When MgZrIrMn (space group F-43m) is calculated with PBEsol, the bulk modulus is 126 GPa.

When Cu3VSe3Te (space group R3m) is calculated with PBEsol, the bulk modulus is 41 GPa.

We ran PET-MAD-S 1.6 (machine-learned potential) on Cd4S2SeTe (space group R3m) and found that its bulk modulus is 49 GPa.

When magnesite (MgCO3) (space group R-3c) (at 15 GPa) is calculated with PET-OMAD-S (machine-learned potential), the bulk modulus is 179 GPa. In the lab, MgCO3 (magnesite, R-3c) shows a bulk modulus of 111 GPa (single crystal, K0' = 4, high-pressure X-ray diffraction).